Compound	Case	Functional	Remark	Result
one Ni atom on free-standing graphene with a single C vacancy under 2% biaxial tensile strain	at the site where it adsorbs	r²SCAN+rVV10	this method missed its lab check	absolute out-of-plane displacement from the sheet mid-plane 0.91 angstrom
amorphous Ga2O3	O atom (of a hydroxyl; neighbours Ga at 1.84 Å (which has 4 O), Ga at 2.10 Å (5 O); H at 1.003 Å; 1.0 Å from the defect) at interstitial H (charge -1; as a hydroxyl; nearest metals Ga at 2.5 Å, Ga at 2.5 Å, Ga at 2.8 Å, Ga at 3.0 Å and Ga at 3.0 Å)	HSE06 on r²SCAN geometries	such values missed their lab check; a learned potential made the glass; metals trap two of the electrons, and in HSE06 such forms are almost never as stable as charge +1; includes a lasting rearrangement of the glass	¹⁷O QCC (C_Q) 6.41 MHz; quadrupolar asymmetry parameter η_Q 0.60
gas-phase electron-impact dissociative ionization Ti(SH)2 + e⁻ → SH⁺ + Ti(SH) + 2e⁻	-	r²SCAN-D4//ωB97X-D3(BJ)	not checked against measurements	thermodynamic threshold energy at 0 K 14.08 eV
zincblende indium phosphide	O-for-P substitution adjacent to a Cd-for-In substitution, charge state 0, C_3v symmetry	RPBE at r²SCAN's lattice	the structure may be metastable in r2SCAN	average O–In bond length (3 bonds of the defect O, 64-site supercell, single k-point) 2.251 angstrom
amorphous Si3N4 with 4.3 NH2 and 4.3 NH per nm²	reaction NH2* + Hthd → thd* + NH3 (Hthd = 2,2,6,6-tetramethyl-3,5-heptanedione (enol)), 2.33 nm² cell	r²SCAN+rVV10	this method missed its lab check on barriers; a higher saddle may lie on the way; its edge-sharing tetrahedra may be unusually reactive; one patch of a glass that a learned potential made; the slab has a lower form	activation barrier from the adsorbed state 1.07 eV; transition-state energy referenced to the reactants at infinite separation 0.21 eV
gas-phase reaction Si5H12 → Si(SiH3)3 + SiH3	-	a collision-limit estimate on r²SCAN-D4//PBE0-D3(BJ)	not checked against measurements	log10 of an upper bound on the high-pressure rate constant in s⁻¹ at 200 °C -12.1; log10 of an upper bound on the high-pressure rate constant in s⁻¹ at 300 °C -6.6; log10 of an upper bound on the high-pressure rate constant in s⁻¹ at 400 °C -2.8
clean p(2×2) Ge(100) with tilted (buckled) surface dimers and adsorbed Cl2	coverage 0.78 per nm², reacted: split into 2 × Cl (on Ge), 1 Cl-Cl bond opened	r²SCAN+rVV10	-	QTAIM net charge on the adsorbate's original atoms -1.12 e; E_vac(after adsorption) − E_vac(before adsorption) 0.51 eV
the Σ3 (22-1)/(001)[1-10] asymmetric tilt grain boundary in fcc Au	-	GGA-PBEsol	the same calculation in r2SCAN missed its lab check	grain boundary energy 0.360 J m-2